Computed values

DFT (r2SCAN) run on Sc2CBi (space group P63/mmc) finished: volume per atom = 18.8 Å³/atom
DFT (r2SCAN) run on Na4SiO4 (space group P-1) finished: attenuation length at a wavelength of 30.4 nm from time-dependent DFT = 23.9 nm, attenuation length at a wavelength of 58.4 nm from time-dependent DFT = 13.4 nm, 30.4 nm reflectivity calculated with time-dependent DFT = 0.29 %, 58.4 nm reflectivity calculated with time-dependent DFT = 3.52 %
DFT (r2SCAN) run on HfMoSb4 (space group Cm, #8) finished: ρ = 9.12 g/cm^3, ΔE vs. competing phases = -5 meV/atom, cohesion energy = 3.93 eV/atom, total density of states (TDOS) at EF = 0.07 per eV per atom
G0W0 with spin-orbit coupling run on ordered Mg0.25Zn0.75Se (space group P-43m, #215) finished: theoretical electronic band gap = 2.94 eV
optB86b-vdW run on Cs2Te (space group Pnma) finished: net spin moment = 0.00 μB per atom
DFT (r2SCAN) run on Cd3NpO6 (space group R-3, #148) finished: volume per atom = 14.4 Å³/atom
HSE06+D3 run on La3AlS6 (space group Cmc21) finished: theoretical minimum direct band gap = 3.01 eV, ρ = 4.24 g/cm^3, ΔE vs. competing phases = 41 meV/atom
DFT (r2SCAN) run on Ba2NbO4 (space group I4/mmm, #139) finished: ρ = 6.36 g/cm^3, ΔE vs. competing phases = 5 meV/atom, cohesion energy = 6.13 eV/atom, total density of states (TDOS) at EF = 0.29 per eV per atom
DFT (r2SCAN) run on barium zinc tantalate (space group P-3m1, #164) finished: ΔHf = -3.11 eV/atom
r2SCAN+rVV10, from the Fermi surface run on WC-type zirconium monotelluride finished: average plasma frequency = 1.02 eV
DFT (r2SCAN) run on silver orthosilicate (space group P4_2/n, #86) finished: lattice thermal conductivity along the a axis at 300 K from the Boltzmann transport equation with r2SCAN = 1.15 W/(m·K), BTE-calculated b-direction phonon thermal conductivity κph at 300 K in r2SCAN = 1.15 W/(m·K), r2SCAN BTE lattice thermal conductivity along c at 300 K = 0.83 W/(m·K), mean free path above which phonons carry half of the heat at 300 K (Boltzmann transport, r²SCAN) = 3.4 nm, direction-averaged phonon thermal conductivity of the isotopically pure crystal at 300 K from the Boltzmann transport equation with r2SCAN = 1.05 W/(m·K), r2SCAN BTE 4ph share of heat-carrying phonon scattering at T = 300 K = 21.1 %
DFT (r2SCAN) run on CuIIn2Se3 (space group Cm, #8) finished: ΔHf = -0.59 eV/atom